Computed values

According to DFT-r2SCAN, cotunnite-type F2Mn (remark: not the ground state) has a largest spin moment on one atom of 4.476 μB. Measurements on F2Mn (rutile, P42/mnm) find an ordered moment of 5 μB (for Mn). According to DFT-PBEsol, F6InMnV [P312, No. 149] has a largest spin moment on one atom of 4.322 μB.